Calculated properties

DFT (PBE) run on MgZrGe in #139 finished: enthalpy of formation = -0.54 eV atom⁻¹
r2SCAN+U run on Bi2AlCrO6 in Pc finished: enthalpy of formation = -2.10 eV atom⁻¹